Simulation summary

Within DFT (r2SCAN), Ag2PdSn(11-20) (P-6m2, #187) (slab thickness = 9.0 Å) is found to have an electron work function of 4.29 eV.
Pt2NiAg(11-20) (R-3m, #166) (slab thickness = 6.8 Å) was studied in DFT-PBEsol, where its electron work function equals 4.69 eV.